Relaxed structures from a DFT study of the reaction TiCl4 → TiCl3* + Cl* (dissociative adsorption) on bare TiN(100)

They can include metastable forms and reference structures, such as a clean host or a free molecule. Learned potentials proposed many of the starting structures, and made any amorphous part.

A slab (Cl4N52Ti53), relaxed in r2SCAN+rVV10 with the first 52 atoms held:
109
Lattice="10.77 0 0 0 10.77 0 0 0 22.5" pbc="T T F"
N 0 0 6
Ti 2.071 0.414 6
N 4.142 0.828 6
Ti 6.213 1.243 6
N 8.285 1.657 6
Ti 10.356 2.071 6
N 1.657 2.485 6
Ti 3.728 2.9 6
N 5.799 3.314 6
Ti 7.87 3.728 6
N 9.941 4.142 6
Ti 1.243 4.557 6
N 3.314 4.971 6
Ti 5.385 5.385 6
N 7.456 5.799 6
Ti 9.527 6.213 6
N 0.828 6.628 6
Ti 2.9 7.042 6
N 4.971 7.456 6
Ti 7.042 7.87 6
N 9.113 8.285 6
Ti 0.414 8.699 6
N 2.485 9.113 6
Ti 4.557 9.527 6
N 6.628 9.941 6
Ti 8.699 10.356 6
Ti 0 0 8.112
N 2.071 0.414 8.112
Ti 4.142 0.828 8.112
N 6.213 1.243 8.112
Ti 8.285 1.657 8.112
N 10.356 2.071 8.112
Ti 1.657 2.485 8.112
N 3.728 2.9 8.112
Ti 5.799 3.314 8.112
N 7.87 3.728 8.112
Ti 9.941 4.142 8.112
N 1.243 4.557 8.112
Ti 3.314 4.971 8.112
N 5.385 5.385 8.112
Ti 7.456 5.799 8.112
N 9.527 6.213 8.112
Ti 0.828 6.628 8.112
N 2.9 7.042 8.112
Ti 4.971 7.456 8.112
N 7.042 7.87 8.112
Ti 9.113 8.285 8.112
N 0.414 8.699 8.112
Ti 2.485 9.113 8.112
N 4.557 9.527 8.112
Ti 6.628 9.941 8.112
N 8.699 10.356 8.112
N 10.768 0.002 10.238
Ti 2.064 0.413 10.22
N 4.145 0.831 10.239
Ti 6.23 1.275 10.224
Ti 10.323 2.088 10.225
N 1.655 2.485 10.24
Ti 3.749 2.903 10.224
Ti 1.222 4.553 10.224
N 3.317 4.971 10.24
Ti 5.419 5.368 10.225
Ti 9.511 6.181 10.223
N 0.825 6.626 10.238
Ti 2.907 7.044 10.22
N 4.973 7.453 10.238
Ti 7.046 7.849 10.223
N 9.115 8.283 10.24
Ti 0.417 8.692 10.22
N 2.486 9.114 10.234
Ti 4.555 9.535 10.22
N 6.627 9.943 10.24
Ti 8.695 10.378 10.223
N 8.28 1.666 10.268
N 5.807 3.317 10.268
N 9.933 4.138 10.268
N 7.461 5.792 10.268
Ti 7.869 3.729 10.441
Ti 4.135 0.811 12.23
Ti 1.669 2.473 12.228
Ti 3.301 4.984 12.228
Ti 0.836 6.646 12.23
Ti 4.955 7.465 12.23
Ti 9.125 8.296 12.227
Ti 2.486 9.113 12.233
Ti 6.617 9.93 12.227
Ti 0.016 10.76 12.23
N 6.195 1.217 12.331
N 10.381 2.053 12.33
N 3.695 2.892 12.338
N 1.275 4.564 12.337
N 5.359 5.404 12.331
N 9.546 6.239 12.331
N 7.035 7.904 12.338
N 8.708 10.323 12.337
N 2.072 0.41 12.382
Ti 8.297 1.589 12.384
Ti 5.729 3.303 12.383
Ti 10.011 4.155 12.384
Ti 7.446 5.869 12.383
N 2.899 7.046 12.383
N 0.419 8.7 12.383
N 4.553 9.527 12.382
N 7.87 3.729 12.488
Ti 7.872 3.728 14.439
Cl 8.33 1.431 14.876
Cl 5.574 3.27 14.876
Cl 10.169 4.186 14.876
Cl 7.412 6.025 14.875

A slab (Cl4N52Ti53), relaxed in r2SCAN+rVV10 with the first 52 atoms held:
109
Lattice="10.77 0 0 0 10.77 0 0 0 22.5" pbc="T T F"
N 0 0 6
Ti 2.071 0.414 6
N 4.142 0.828 6
Ti 6.214 1.243 6
N 8.285 1.657 6
Ti 10.356 2.071 6
N 1.657 2.485 6
Ti 3.728 2.9 6
N 5.799 3.314 6
Ti 7.87 3.728 6
N 9.942 4.142 6
Ti 1.243 4.557 6
N 3.314 4.971 6
Ti 5.385 5.385 6
N 7.456 5.799 6
Ti 9.527 6.214 6
N 0.828 6.628 6
Ti 2.9 7.042 6
N 4.971 7.456 6
Ti 7.042 7.87 6
N 9.113 8.285 6
Ti 0.414 8.699 6
N 2.485 9.113 6
Ti 4.557 9.527 6
N 6.628 9.942 6
Ti 8.699 10.356 6
Ti 0 0 8.112
N 2.071 0.414 8.112
Ti 4.142 0.828 8.112
N 6.214 1.243 8.112
Ti 8.285 1.657 8.112
N 10.356 2.071 8.112
Ti 1.657 2.485 8.112
N 3.728 2.9 8.112
Ti 5.799 3.314 8.112
N 7.87 3.728 8.112
Ti 9.942 4.142 8.112
N 1.243 4.557 8.112
Ti 3.314 4.971 8.112
N 5.385 5.385 8.112
Ti 7.456 5.799 8.112
N 9.527 6.214 8.112
Ti 0.828 6.628 8.112
N 2.9 7.042 8.112
Ti 4.971 7.456 8.112
N 7.042 7.87 8.112
Ti 9.113 8.285 8.112
N 0.414 8.699 8.112
Ti 2.485 9.113 8.112
N 4.557 9.527 8.112
Ti 6.628 9.942 8.112
N 8.699 10.356 8.112
N 0 -0.001 10.233
Ti 2.069 0.422 10.219
N 4.142 0.83 10.24
Ti 6.209 1.264 10.223
N 8.282 1.66 10.238
Ti 10.349 2.069 10.22
N 1.66 2.488 10.238
Ti 3.745 2.932 10.225
Ti 7.837 3.746 10.225
N 9.939 4.141 10.24
Ti 1.265 4.56 10.223
Ti 9.506 6.209 10.223
N 0.831 6.628 10.24
Ti 2.932 7.024 10.224
Ti 7.025 7.838 10.224
N 9.11 8.282 10.238
Ti 0.422 8.7 10.219
N 2.488 9.11 10.238
Ti 4.561 9.506 10.223
N 6.629 9.939 10.24
Ti 8.701 10.349 10.219
N 5.796 3.322 10.267
N 3.322 4.974 10.267
N 7.448 5.796 10.267
N 4.974 7.448 10.267
Ti 5.385 5.385 10.443
Ti 4.131 0.815 12.227
Ti 8.302 1.65 12.23
Ti 1.649 2.467 12.23
Ti 9.954 4.131 12.227
Ti 0.816 6.641 12.227
Ti 9.121 8.3 12.229
Ti 2.468 9.121 12.23
Ti 6.641 9.954 12.227
Ti -0.001 10.768 12.232
N 6.222 1.21 12.338
N 3.71 2.874 12.33
N 7.896 3.71 12.33
N 1.21 4.548 12.337
N 9.56 6.222 12.338
N 2.875 7.059 12.33
N 7.06 7.896 12.33
N 4.548 9.56 12.338
N 2.067 0.413 12.382
N 10.357 2.067 12.382
Ti 5.81 3.243 12.383
Ti 3.244 4.961 12.384
Ti 7.526 5.81 12.383
Ti 4.96 7.527 12.383
N 0.413 8.702 12.383
N 8.703 10.357 12.382
N 5.385 5.385 12.489
Ti 5.384 5.385 14.439
Cl 5.843 3.088 14.876
Cl 3.086 4.929 14.875
Cl 7.682 5.846 14.876
Cl 4.926 7.683 14.876

A slab (Cl4N52Ti53), relaxed in r2SCAN+rVV10 with the first 52 atoms held:
109
Lattice="10.77 0 0 0 10.77 0 0 0 22.5" pbc="T T F"
N 0 0 6
Ti 2.071 0.414 6
N 4.142 0.828 6
Ti 6.213 1.243 6
N 8.285 1.657 6
Ti 10.356 2.071 6
N 1.657 2.485 6
Ti 3.728 2.9 6
N 5.799 3.314 6
Ti 7.87 3.728 6
N 9.941 4.142 6
Ti 1.243 4.557 6
N 3.314 4.971 6
Ti 5.385 5.385 6
N 7.456 5.799 6
Ti 9.527 6.213 6
N 0.828 6.628 6
Ti 2.9 7.042 6
N 4.971 7.456 6
Ti 7.042 7.87 6
N 9.113 8.285 6
Ti 0.414 8.699 6
N 2.485 9.113 6
Ti 4.557 9.527 6
N 6.628 9.941 6
Ti 8.699 10.356 6
Ti 0 0 8.112
N 2.071 0.414 8.112
Ti 4.142 0.828 8.112
N 6.213 1.243 8.112
Ti 8.285 1.657 8.112
N 10.356 2.071 8.112
Ti 1.657 2.485 8.112
N 3.728 2.9 8.112
Ti 5.799 3.314 8.112
N 7.87 3.728 8.112
Ti 9.941 4.142 8.112
N 1.243 4.557 8.112
Ti 3.314 4.971 8.112
N 5.385 5.385 8.112
Ti 7.456 5.799 8.112
N 9.527 6.213 8.112
Ti 0.828 6.628 8.112
N 2.9 7.042 8.112
Ti 4.971 7.456 8.112
N 7.042 7.87 8.112
Ti 9.113 8.285 8.112
N 0.414 8.699 8.112
Ti 2.485 9.113 8.112
N 4.557 9.527 8.112
Ti 6.628 9.941 8.112
N 8.699 10.356 8.112
N 0 0.005 10.241
Ti 2.061 0.442 10.213
N 4.143 0.83 10.244
Ti 6.221 1.27 10.234
Ti 10.357 2.092 10.244
Ti 3.724 2.895 10.229
Ti 1.235 4.524 10.231
N 3.312 4.967 10.242
Ti 5.395 5.364 10.223
N 7.46 5.79 10.247
Ti 9.534 6.186 10.214
N 0.831 6.62 10.237
Ti 2.899 7.037 10.22
N 4.969 7.454 10.234
Ti 7.041 7.866 10.222
N 9.114 8.288 10.235
Ti 0.419 8.699 10.217
N 2.485 9.119 10.235
Ti 4.552 9.534 10.219
N 6.625 9.947 10.238
Ti 8.695 10.384 10.221
N 8.287 1.664 10.263
N 1.656 2.485 10.271
N 5.798 3.314 10.259
N 9.94 4.139 10.265
Ti 7.873 3.705 10.392
Ti 4.134 0.817 12.24
Ti 3.296 4.975 12.237
Ti 7.439 5.899 12.235
Ti 0.834 6.651 12.227
Ti 4.948 7.459 12.228
Ti 9.131 8.296 12.222
Ti 2.488 9.108 12.227
Ti 6.614 9.917 12.23
Ti 0.022 10.762 12.235
N 2.077 0.392 12.325
N 10.372 2.056 12.335
N 3.72 2.899 12.311
Ti 5.742 3.321 12.347
Ti 10.006 4.166 12.348
N 1.258 4.573 12.348
N 5.377 5.41 12.346
N 9.526 6.24 12.331
N 8.711 10.302 12.316
N 6.198 1.217 12.353
Ti 8.293 1.579 12.389
N 2.898 7.045 12.382
N 7.038 7.878 12.391
N 0.419 8.699 12.383
N 4.549 9.524 12.38
Ti 1.68 2.466 12.488
N 7.868 3.734 12.464
Ti 7.914 3.381 14.394
Cl 1.81 2.372 14.802
Cl 8.4 1.2 14.903
Cl 5.679 3.52 14.937
Cl 9.806 4.534 14.965

A slab (Cl4N52Ti53), relaxed in r2SCAN+rVV10 with the first 52 atoms held:
109
Lattice="10.77 0 0 0 10.77 0 0 0 22.5" pbc="T T F"
N 0 0 6
Ti 2.071 0.414 6
N 4.142 0.828 6
Ti 6.213 1.243 6
N 8.285 1.657 6
Ti 10.356 2.071 6
N 1.657 2.485 6
Ti 3.728 2.9 6
N 5.799 3.314 6
Ti 7.87 3.728 6
N 9.941 4.142 6
Ti 1.243 4.557 6
N 3.314 4.971 6
Ti 5.385 5.385 6
N 7.456 5.799 6
Ti 9.527 6.213 6
N 0.828 6.628 6
Ti 2.9 7.042 6
N 4.971 7.456 6
Ti 7.042 7.87 6
N 9.113 8.285 6
Ti 0.414 8.699 6
N 2.485 9.113 6
Ti 4.557 9.527 6
N 6.628 9.941 6
Ti 8.699 10.356 6
Ti 0 0 8.112
N 2.071 0.414 8.112
Ti 4.142 0.828 8.112
N 6.213 1.243 8.112
Ti 8.285 1.657 8.112
N 10.356 2.071 8.112
Ti 1.657 2.485 8.112
N 3.728 2.9 8.112
Ti 5.799 3.314 8.112
N 7.87 3.728 8.112
Ti 9.941 4.142 8.112
N 1.243 4.557 8.112
Ti 3.314 4.971 8.112
N 5.385 5.385 8.112
Ti 7.456 5.799 8.112
N 9.527 6.213 8.112
Ti 0.828 6.628 8.112
N 2.9 7.042 8.112
Ti 4.971 7.456 8.112
N 7.042 7.87 8.112
Ti 9.113 8.285 8.112
N 0.414 8.699 8.112
Ti 2.485 9.113 8.112
N 4.557 9.527 8.112
Ti 6.628 9.941 8.112
N 8.699 10.356 8.112
N 0 0.003 10.238
Ti 2.063 0.438 10.209
N 4.141 0.831 10.238
Ti 6.207 1.272 10.214
Ti 10.371 2.095 10.23
Ti 3.72 2.902 10.224
Ti 1.225 4.531 10.237
N 3.313 4.97 10.247
Ti 5.412 5.367 10.236
Ti 9.516 6.187 10.236
N 0.826 6.62 10.244
Ti 2.901 7.034 10.218
N 4.969 7.452 10.237
Ti 7.045 7.85 10.218
N 9.116 8.283 10.239
Ti 0.418 8.695 10.22
N 2.485 9.116 10.234
Ti 4.552 9.532 10.217
N 6.626 9.943 10.235
Ti 8.7 10.368 10.224
N 8.287 1.668 10.25
N 1.657 2.486 10.27
N 5.799 3.317 10.255
N 9.939 4.14 10.268
N 7.46 5.794 10.259
Ti 7.87 3.747 10.39
Ti 0.025 -0.001 12.233
Ti 4.133 0.814 12.235
Ti 8.3 1.557 12.239
Ti 3.297 4.977 12.24
Ti 0.83 6.647 12.236
Ti 4.947 7.469 12.229
Ti 9.125 8.315 12.23
Ti 2.486 9.106 12.225
Ti 6.607 9.936 12.223
N 2.076 0.386 12.308
N 6.216 1.224 12.344
N 10.357 2.048 12.346
N 3.726 2.897 12.3
Ti 5.741 3.291 12.339
N 5.357 5.404 12.348
N 7.026 7.932 12.311
Ti 10.007 4.136 12.364
N 1.262 4.566 12.356
Ti 7.439 5.891 12.382
N 9.541 6.244 12.351
N 2.896 7.044 12.379
N 0.421 8.701 12.382
N 4.549 9.528 12.382
N 8.701 10.35 12.39
Ti 1.694 2.462 12.47
N 7.866 3.729 12.469
Ti 7.745 4.122 14.384
Cl 1.96 2.262 14.783
Cl 5.762 3.081 14.93
Cl 7.298 6.319 14.904
Cl 9.955 4.02 14.95

A slab (Cl4N52Ti53), relaxed in r2SCAN+rVV10 with the first 52 atoms held:
109
Lattice="10.77 0 0 0 10.77 0 0 0 22.5" pbc="T T F"
N 0 0 6
Ti 2.071 0.414 6
N 4.142 0.828 6
Ti 6.213 1.243 6
N 8.285 1.657 6
Ti 10.356 2.071 6
N 1.657 2.485 6
Ti 3.728 2.9 6
N 5.799 3.314 6
Ti 7.87 3.728 6
N 9.941 4.142 6
Ti 1.243 4.557 6
N 3.314 4.971 6
Ti 5.385 5.385 6
N 7.456 5.799 6
Ti 9.527 6.213 6
N 0.828 6.628 6
Ti 2.9 7.042 6
N 4.971 7.456 6
Ti 7.042 7.87 6
N 9.113 8.285 6
Ti 0.414 8.699 6
N 2.485 9.113 6
Ti 4.557 9.527 6
N 6.628 9.941 6
Ti 8.699 10.356 6
Ti 0 0 8.112
N 2.071 0.414 8.112
Ti 4.142 0.828 8.112
N 6.213 1.243 8.112
Ti 8.285 1.657 8.112
N 10.356 2.071 8.112
Ti 1.657 2.485 8.112
N 3.728 2.9 8.112
Ti 5.799 3.314 8.112
N 7.87 3.728 8.112
Ti 9.941 4.142 8.112
N 1.243 4.557 8.112
Ti 3.314 4.971 8.112
N 5.385 5.385 8.112
Ti 7.456 5.799 8.112
N 9.527 6.213 8.112
Ti 0.828 6.628 8.112
N 2.9 7.042 8.112
Ti 4.971 7.456 8.112
N 7.042 7.87 8.112
Ti 9.113 8.285 8.112
N 0.414 8.699 8.112
Ti 2.485 9.113 8.112
N 4.557 9.527 8.112
Ti 6.628 9.941 8.112
N 8.699 10.356 8.112
N 10.767 0.005 10.245
Ti 2.058 0.434 10.208
N 4.142 0.827 10.236
Ti 6.227 1.254 10.218
Ti 10.357 2.092 10.248
Ti 3.708 2.894 10.207
N 5.803 3.315 10.247
Ti 1.222 4.528 10.231
N 3.311 4.969 10.239
Ti 5.41 5.387 10.215
Ti 9.514 6.187 10.233
N 0.826 6.622 10.241
Ti 2.901 7.037 10.215
N 4.971 7.456 10.234
Ti 7.047 7.856 10.23
N 9.114 8.286 10.244
Ti 0.415 8.697 10.222
N 2.483 9.116 10.234
Ti 4.552 9.529 10.221
N 6.628 9.942 10.239
Ti 8.697 10.384 10.232
N 8.288 1.664 10.266
N 1.653 2.483 10.269
N 9.94 4.141 10.264
N 7.46 5.796 10.258
Ti 7.897 3.729 10.397
Ti 0.017 0 12.242
Ti 4.135 0.809 12.233
Ti 5.713 3.299 12.23
Ti 3.3 4.981 12.228
Ti 0.838 6.652 12.231
Ti 4.949 7.461 12.228
Ti 9.123 8.303 12.233
Ti 2.486 9.107 12.226
Ti 6.612 9.931 12.231
N 2.076 0.384 12.306
N 6.189 1.238 12.349
N 3.746 2.903 12.312
N 1.293 4.571 12.325
N 5.36 5.384 12.334
Ti 7.426 5.872 12.346
N 9.537 6.247 12.34
Ti 8.275 1.588 12.356
N 10.375 2.056 12.356
Ti 10.021 4.157 12.386
N 2.899 7.044 12.381
N 7.031 7.896 12.361
N 0.418 8.701 12.383
N 4.549 9.525 12.382
N 8.701 10.334 12.363
Ti 1.696 2.457 12.464
N 7.869 3.733 12.464
Ti 8.138 3.808 14.397
Cl 1.987 2.249 14.781
Cl 10.267 4.409 14.896
Cl 7.094 5.796 14.946
Cl 8.055 1.573 14.958

A slab (Cl4N52Ti53, net moment 1.2 μB), relaxed in r2SCAN+rVV10 with the first 52 atoms held:
109
Lattice="10.77 0 0 0 10.77 0 0 0 22.5" pbc="T T F"
N 0 0 6
Ti 2.071 0.414 6
N 4.142 0.828 6
Ti 6.213 1.243 6
N 8.285 1.657 6
Ti 10.356 2.071 6
N 1.657 2.485 6
Ti 3.728 2.9 6
N 5.799 3.314 6
Ti 7.87 3.728 6
N 9.941 4.142 6
Ti 1.243 4.557 6
N 3.314 4.971 6
Ti 5.385 5.385 6
N 7.456 5.799 6
Ti 9.527 6.213 6
N 0.828 6.628 6
Ti 2.9 7.042 6
N 4.971 7.456 6
Ti 7.042 7.87 6
N 9.113 8.285 6
Ti 0.414 8.699 6
N 2.485 9.113 6
Ti 4.557 9.527 6
N 6.628 9.941 6
Ti 8.699 10.356 6
Ti 0 0 8.112
N 2.071 0.414 8.112
Ti 4.142 0.828 8.112
N 6.213 1.243 8.112
Ti 8.285 1.657 8.112
N 10.356 2.071 8.112
Ti 1.657 2.485 8.112
N 3.728 2.9 8.112
Ti 5.799 3.314 8.112
N 7.87 3.728 8.112
Ti 9.941 4.142 8.112
N 1.243 4.557 8.112
Ti 3.314 4.971 8.112
N 5.385 5.385 8.112
Ti 7.456 5.799 8.112
N 9.527 6.213 8.112
Ti 0.828 6.628 8.112
N 2.9 7.042 8.112
Ti 4.971 7.456 8.112
N 7.042 7.87 8.112
Ti 9.113 8.285 8.112
N 0.414 8.699 8.112
Ti 2.485 9.113 8.112
N 4.557 9.527 8.112
Ti 6.628 9.941 8.112
N 8.699 10.356 8.112
N 10.767 0.004 10.245
Ti 2.059 0.436 10.21
N 4.143 0.829 10.238
Ti 6.224 1.265 10.218
Ti 10.357 2.092 10.246
Ti 3.709 2.895 10.21
Ti 1.221 4.526 10.235
N 3.31 4.968 10.242
Ti 5.41 5.376 10.216
Ti 9.513 6.185 10.229
N 0.825 6.621 10.243
Ti 2.9 7.037 10.216
N 4.97 7.454 10.235
Ti 7.046 7.851 10.227
N 9.113 8.286 10.242
Ti 0.415 8.696 10.222
N 2.483 9.116 10.234
Ti 4.551 9.531 10.22
N 6.626 9.943 10.239
Ti 8.695 10.385 10.23
N 8.288 1.665 10.262
N 1.654 2.484 10.273
N 5.805 3.317 10.259
N 9.941 4.141 10.268
N 7.459 5.793 10.257
Ti 7.892 3.728 10.4
Ti 4.134 0.811 12.235
Ti 3.295 4.979 12.232
Ti 0.834 6.651 12.234
Ti 4.948 7.461 12.229
Ti 9.122 8.303 12.231
Ti 2.486 9.106 12.226
Ti 6.611 9.927 12.228
Ti 0.018 10.768 12.241
N 2.075 0.385 12.308
N 6.189 1.229 12.338
N 10.375 2.055 12.348
N 3.742 2.902 12.319
Ti 5.721 3.307 12.286
N 1.281 4.568 12.337
N 5.353 5.391 12.324
N 9.534 6.245 12.328
N 7.03 7.9 12.35
Ti 8.276 1.577 12.358
Ti 10.023 4.155 12.39
Ti 7.427 5.882 12.353
N 2.896 7.044 12.379
N 0.417 8.7 12.382
N 4.547 9.526 12.381
N 8.702 10.328 12.354
Ti 1.688 2.456 12.484
N 7.873 3.731 12.457
Ti 7.979 3.749 14.384
Cl 1.946 2.255 14.785
Cl 8.106 1.492 14.915
Cl 10.162 4.412 14.901
Cl 7.142 5.897 14.884

A slab (Cl4N52Ti53), relaxed in r2SCAN+rVV10 with the first 52 atoms held:
109
Lattice="10.77 0 0 0 10.77 0 0 0 22.5" pbc="T T F"
N 0 0 6
Ti 2.071 0.414 6
N 4.142 0.828 6
Ti 6.214 1.243 6
N 8.285 1.657 6
Ti 10.356 2.071 6
N 1.657 2.485 6
Ti 3.728 2.9 6
N 5.799 3.314 6
Ti 7.87 3.728 6
N 9.942 4.142 6
Ti 1.243 4.557 6
N 3.314 4.971 6
Ti 5.385 5.385 6
N 7.456 5.799 6
Ti 9.527 6.214 6
N 0.828 6.628 6
Ti 2.9 7.042 6
N 4.971 7.456 6
Ti 7.042 7.87 6
N 9.113 8.285 6
Ti 0.414 8.699 6
N 2.485 9.113 6
Ti 4.557 9.527 6
N 6.628 9.942 6
Ti 8.699 10.356 6
Ti 0 0 8.112
N 2.071 0.414 8.112
Ti 4.142 0.828 8.112
N 6.214 1.243 8.112
Ti 8.285 1.657 8.112
N 10.356 2.071 8.112
Ti 1.657 2.485 8.112
N 3.728 2.9 8.112
Ti 5.799 3.314 8.112
N 7.87 3.728 8.112
Ti 9.942 4.142 8.112
N 1.243 4.557 8.112
Ti 3.314 4.971 8.112
N 5.385 5.385 8.112
Ti 7.456 5.799 8.112
N 9.527 6.214 8.112
Ti 0.828 6.628 8.112
N 2.9 7.042 8.112
Ti 4.971 7.456 8.112
N 7.042 7.87 8.112
Ti 9.113 8.285 8.112
N 0.414 8.699 8.112
Ti 2.485 9.113 8.112
N 4.557 9.527 8.112
Ti 6.628 9.942 8.112
N 8.699 10.356 8.112
N 10.768 0.001 10.238
Ti 2.061 0.439 10.213
N 4.144 0.828 10.241
Ti 6.22 1.272 10.228
Ti 10.356 2.074 10.219
Ti 3.723 2.896 10.229
N 9.935 4.138 10.249
Ti 1.246 4.531 10.215
N 3.32 4.971 10.241
Ti 5.412 5.366 10.237
Ti 9.513 6.201 10.22
N 0.829 6.624 10.235
Ti 2.906 7.039 10.218
N 4.973 7.451 10.241
Ti 7.043 7.849 10.23
N 9.113 8.287 10.239
Ti 0.419 8.702 10.218
N 2.486 9.119 10.235
Ti 4.555 9.533 10.221
N 6.626 9.943 10.242
Ti 8.692 10.377 10.231
N 8.284 1.662 10.263
N 1.656 2.485 10.26
N 5.8 3.315 10.261
N 7.46 5.793 10.262
Ti 7.852 3.722 10.396
Ti 4.128 0.812 12.235
Ti 10.048 4.153 12.238
Ti 3.287 4.976 12.236
Ti 0.833 6.657 12.222
Ti 4.955 7.458 12.235
Ti 9.127 8.3 12.229
Ti 2.488 9.109 12.228
Ti 6.616 9.928 12.232
Ti 0.018 10.768 12.233
N 2.074 0.396 12.34
N 6.2 1.215 12.347
N 10.363 2.069 12.302
N 3.684 2.888 12.294
N 1.249 4.577 12.343
Ti 7.465 5.87 12.349
N 9.555 6.223 12.346
Ti 8.297 1.591 12.353
Ti 5.731 3.305 12.386
N 5.363 5.403 12.351
N 2.899 7.047 12.38
N 7.038 7.893 12.363
N 0.42 8.702 12.381
N 4.551 9.524 12.381
N 8.707 10.331 12.358
Ti 1.676 2.463 12.476
N 7.88 3.729 12.467
Ti 7.534 3.647 14.395
Cl 1.617 2.48 14.8
Cl 8.518 1.631 14.93
Cl 5.34 3.224 14.895
Cl 7.701 5.887 14.953
